lithium niobite (LiNbO2), substitutional Ni impurity at the Li site, 1 of 8 replaced by DFT (PBEsol) → theoretical energy separation between the highest filled and lowest empty states 0.000 eV
tetragonal BaAu2BiSb (space group #129), (100) facet, 4.9 Å thin film by r²SCAN+rVV10 → near-Fermi-level density of states (DOS, window half-width ≈ 0.2 eV) 0.260 states/eV per atom